* rock salt zirconium nitride, (110) surface, 9.8 Å thin film: DFT-PBE work function 2.77 eV; vs expt.: ZrN (Fm-3m): work function = 3.9 eV
* lithium thiophosphate (space group I-42m, No. 121), neutral Li vacancy (V_Li) (site 2 of 2), 32 atoms/cell: DFT-r2SCAN average outward relaxation of the first-neighbor shell around the defect -0.115 angstrom, largest host-atom relaxation distance 0.153 angstrom
* CdZrNi2In (space group Cmmm, No. 65): PET-OMat-S (machine-learned potential) bulk modulus 104 GPa
* InGaSc4N6 (space group Cm, No. 8): DFT-PBEsol density 4.739 g/cc, average nearest-neighbour interatomic distance 2.073 angstrom, length of lattice vector a 11.14 angstrom, unit-cell parameter b 3.610 angstrom, cell length c 7.818 angstrom, conventional-cell β 91.11 °
* NiAl7 (space group C2/m, No. 12): DFT-PBEsol DOS near EF (about ±0.4 eV) 0.366 states/eV per atom
* tungstenite (tungsten disulfide) (space group P63/mmc, No. 194), As-for-S substitution (As_S), site fraction 1/16: r²SCAN+rVV10 (remark: doubtful: it includes the strain energy of another functional's geometry) substitutional energy 2.24 eV
* In3P2As (space group P3m1), (11-20) surface, 8.5 Å film: DFT-PBE surface energy 0.52 J/m^2
* Zn6SeS2Te3 (space group P31m, No. 157): DFT-PBE density 5.024 g/cc, average nearest-neighbour interatomic distance 2.461 angstrom, length of lattice vector a 7.177 angstrom, cell length c 6.804 angstrom, Se–neighbour distance averaged over the 4 closest atoms 2.549 angstrom, S–neighbour distance averaged over the 4 closest atoms 2.428 angstrom
* rock salt lithium fluoride, Cl-for-F substitution (Cl_F), site fraction 1/27: DFT-PBE theoretical largest eigenvalue gap in the neighborhood of the Fermi level 7.699 eV, theoretical ε(lowest unoccupied) − ε(highest occupied) 7.699 eV; vs expt.: undoped LiF (rock salt, Fm-3m): band gap = 13.7 eV (mostly low-temperature values)
* ilmenite cadmium metastannate, (0001) surface, 5.0 Å thin film: DFT-PBE ionization energy 6.02 eV
* A15 Mo3Ga, Ge-for-Ga substitution (Ge_Ga), site fraction 1/8: WC DOS near EF (about ±0.4 eV) 0.457 states/eV per atom
* carbon, isolated sheet: DFT-PBE (remark: doubtful) work function 4.25 eV
* NbWS4 (space group P-6m2, No. 187): DFT-PBE DOS near EF (about ±0.4 eV) 0.362 states/eV per atom
* Li2ClF (space group P4/mmm, No. 123), (110) surface, 21.2 Å thin film: DFT-r2SCAN ionization energy 7.87 eV
* half-Heusler LuPtBi (space group F-43m, No. 216), neutral Lu vacancy (V_Lu), vs. pure elements, 24 atoms/cell: DFT (LDA) formation enthalpy 3.89 eV
* HfZrTi2Si8 (space group Cm, No. 8): r²SCAN+rVV10 (remark: doubtful: it includes the strain energy of another functional's geometry) enthalpy of mixing ΔH_mix from the Amm2 end members HfTiSi4 and ZrTiSi4 0.305 meV per atom